* α-cristobalite SiO2(101) with 4.9 single silanols per nm², band of the bend of OH bonded to Si (mixed with the Si-O stretch of OH bonded to Si; motion of the slab's own bonds; one mode per cell) at the reacting site before the step O-SiMe3* + SiH2Cl2 → O-SiH2Cl* + SiMe3Cl (earlier: SiMe3(NMe2) binds at O-H and loses NMe2 as HNMe2), 1.6 nm² cell: r2SCAN+rVV10 (remark: such values missed their lab check in r2SCAN+rVV10) harmonic wavenumber 980 cm^-1
* amorphous Al2O3 surface at a coverage of 7.2 OH per nm², C atom (bonded to 2 H and 2 C) of intact adsorbed (3-aminopropyl)triethoxysilane, adsorbed at an areal density of 0.45/nm²: r2SCAN ΔSCF on r2SCAN+rVV10 geometries (remark: its lab check passed, but had no case like this; one small patch, and a learned potential made the glass; the surface is metastable, as it has a lower form) E_B(C 1s) (adsorbate-free surface E_vac = 0, calibrated to one experimental line) 290.26 eV